| Compound | Space group | Case | Theory | Remark | Result |
|---|---|---|---|---|---|
| monoclinic RuLi2Na2O4 | C2/m | Hg at the Li position, 1 out of 6 | r2SCAN | not the ground state | cell spin magnetic moment 7 μ_B; max. atomic spin moment ms 1.393 μ_B |
| tetragonal Zr3GeO8 | I-42m | P at the Ge position, 1 out of 4 | rev-vdW-DF2 | - | cell spin magnetic moment 0.980 μ_B; max. atomic spin moment ms 0.245 μ_B |
| cubic V2ZrO7 | Pa-3 | Hf at the vanadium position, 1 out of 8 | r2SCAN | - | cell spin magnetic moment 1 μ_B; max. atomic spin moment ms 0.096 μ_B |
| monoclinic Pb4Mg3S3Se4 | Cm | Sb at the Se position (site 4 of 4), 1 out of 12 | r²SCANh | doubtful | cell spin magnetic moment 0.500 μ_B; max. atomic spin moment ms 0.140 μ_B |
| trigonal Al3InB2P6 | P3m1 | neutral B vacancy defect (site 1 of 2), 36 atoms per supercell | mBEEF | doubtful: the moment doesn't fit the electron count, so bands are partly filled on this k-mesh | cell spin magnetic moment 1.375 μ_B; max. atomic spin moment ms 0.203 μ_B |
| monoclinic SiWO5 | C2/c | In at the Si position, 1 out of 4 | RS-DDH | - | cell spin magnetic moment 1 μ_B; max. atomic spin moment ms 0.166 μ_B |
| tetragonal Al8Fe4Lu | I4/mmm | neutral Al vacancy defect (14-fold site), 26 atoms per supercell | HSE06 | doubtful | cell spin magnetic moment 18.92 μ_B |
| monoclinic ZnLaF5 | C2/c | neutral Zn vacancy defect, 28 atoms per supercell | r2SCAN | - | cell spin magnetic moment 2 μ_B; max. atomic spin moment ms 0.249 μ_B |
| HfSiO4 | I41/amd | neutral Hf vacancy, 36-atom cell | PBEsol | - | cell spin magnetic moment 1.975 μ_B; max. atomic spin moment ms 0.243 μ_B |
| cubic CoCs3H6 | Fm-3m | neutral H vacancy defect, 30 atoms per supercell | PBEsol+SOC | - | cell spin magnetic moment 0.999 μ_B; max. atomic spin moment ms 0.666 μ_B; maximum magnitude of the site-projected orbital moment 0.011 μ_B |
| trigonal Ga3In5Se5S3 | P3m1 | Hg at the Ga position (site 2 of 3), Hg doping level: 16.7% | HSE06+D3(BJ) | doubtful | cell spin magnetic moment 0.333 μ_B; max. atomic spin moment ms 0.110 μ_B |
| KLi6TaO6 | R-3m | neutral Ta vacancy, 56-atom cell | r2SCAN | - | cell spin magnetic moment 5 μ_B; max. atomic spin moment ms 0.687 μ_B |
| high-temperature Ru2Ge3 | - | Mo at the Ge position (5-fold site), Mo doping level: 8.33% | MVS | - | cell spin magnetic moment 2.005 μ_B; max. atomic spin moment ms 1.267 μ_B |
| orthorhombic Si2CN4 | Aea2 | Ir at the Si position, 1 out of 8 | r2SCAN | - | cell spin magnetic moment 1 μ_B; max. atomic spin moment ms 0.398 μ_B |
| tetragonal TiFr4Se4 | I-42m | neutral Ti vacancy defect, 36 atoms per supercell | M06-SX | - | cell spin magnetic moment 4 μ_B; max. atomic spin moment ms 0.613 μ_B |
| rhombohedral AlCoF6 | R-3 | Hg at the Al position, 1 out of 4 | r²SCAN+rVV10 | doubtful: the smearing may have much effect on the result | cell spin magnetic moment 16.81 μ_B |